CdLa₃O (Pm3̄m), uniaxial ε_[110] = +2%, ε_⊥ = 0 by PBEsol -> total energy per atom referenced to zero strain 3.362 meV per atom, axial stress under uniaxial loading (tensile positive) 2.171 GPa
TaP (I4₁md), (001)-plane biaxial strain: -0.8% by MACE-MPA-0 (machine-learned potential) -> total energy per atom referenced to zero strain 2.622 meV per atom, average in-plane stress (tensile positive) -3.381 GPa
hexagonal Mg₃BN₃, uniaxial ε_[11̄00] = +3%, ε_⊥ = 0 by mBEEF -> total energy per atom referenced to zero strain 5.289 meV per atom, axial stress under uniaxial loading (tensile positive) 4.971 GPa
YScIn₂N₄ (I4̄m2), (001)-plane biaxial strain: +1.5% by r2SCAN -> total energy per atom referenced to zero strain 4.506 meV per atom, average in-plane stress (tensile positive) 3.841 GPa
In₅SnSb₃Te (P1), -2.4% uniaxial strain parallel to [010] by r2SCAN -> total energy per atom referenced to zero strain 3.248 meV per atom, axial stress under uniaxial loading (tensile positive) -1.235 GPa
Zn2Cd4SeTe5 (P3m1), -1.5% biaxial strain in the (0001) plane by PBEsol -> total energy per atom referenced to zero strain 3.559 meV per atom, average in-plane stress (tensile positive) -1.246 GPa
Li2O (Pnma), +1% uniaxial strain along [010] by rigid-ion Morse (force field) -> total energy per atom referenced to zero strain 0.300 meV per atom, axial stress under uniaxial loading (tensile positive) 1.198 GPa
GaAl3Sb3As (Pmm2), +0.75% biaxial strain in the (100) plane by r2SCAN -> total energy per atom referenced to zero strain 1.224 meV per atom, average in-plane stress (tensile positive) 0.938 GPa